When MoV2HfSrO11 (#9) is calculated with r²SCAN, the theoretical density is 4.47 g/cm³, the energy relative to competing phases is 44 meV per atom and the cohesive energy per atom is 6.22 eV atom⁻¹.

We ran r²SCAN+U on Co11Ca2O22 (#1) and found that its theoretical density is 4.45 g/cm³ and its energy relative to competing phases is 90 meV per atom.

Experimentally, BiSeBr (Pnma) has a density of 6.94 g/cm³ (298 K, X-ray). We ran r²SCAN+D4 on bismuth selenide bromide (#62) and found that its theoretical density is 6.71 g/cm³ and its energy relative to competing phases is -20 meV per atom.

We ran r²SCAN on SnZnBeGeP4 (#82) and found that its theoretical density is 4.07 g/cm³, its energy relative to competing phases is 14 meV per atom and its cohesive energy per atom is 3.54 eV atom⁻¹.

We ran r²SCAN on OsBeGe (P3112) and found that its theoretical density is 12.35 g/cm³, its energy relative to competing phases is 29 meV per atom and its cohesive energy per atom is 5.44 eV atom⁻¹.

When Ga3AgTe5 (#146) is calculated with r²SCAN+rVV10, the theoretical density is 5.94 g/cm³, the energy relative to competing phases is 16 meV per atom and the cohesive energy per atom is 3.08 eV atom⁻¹.

We ran r²SCAN on Al5Si3 (#74) and found that its theoretical density is 2.59 g/cm³, its energy relative to competing phases is 59 meV per atom, its cohesive energy per atom is 3.94 eV atom⁻¹ and its D(E_F) is 0.25 per eV per atom.

Experimentally, MnTa2O6 (columbite, Pbcn) has a density of 8.02 g/cm³ (X-ray density). We ran r²SCAN+U on manganese(II) tantalate (#136) and found that its theoretical density is 8.00 g/cm³ and its energy relative to competing phases is 10 meV per atom.

We ran r²SCAN on CdV4O11 (Cmcm) and found that its theoretical density is 3.62 g/cm³, its energy relative to competing phases is 17 meV per atom and its cohesive energy per atom is 5.55 eV atom⁻¹.

When Fe2TaGa (Fm-3m) is calculated with r²SCAN, the theoretical density is 11.30 g/cm³, the energy relative to competing phases is 56 meV per atom, the cohesive energy per atom is 5.18 eV atom⁻¹ and the D(E_F) is 0.40 per eV per atom.

We ran GGA-PBEsol on CdMg (#123) and found that its theoretical density is 5.49 g/cm³, its energy relative to competing phases is 13 meV per atom and its D(E_F) is 0.34 per eV per atom.

We ran GGA-PBEsol on HfMgO2 (#194) and found that its theoretical density is 9.29 g/cm³ and its energy relative to competing phases is 165 meV per atom.